Calculated properties

We ran PBEsol on Si: the Si(001) surface with 1 As, 2 Cl and 2 H added, structure bedc85 and found that its energy from the start is -0.01 eV.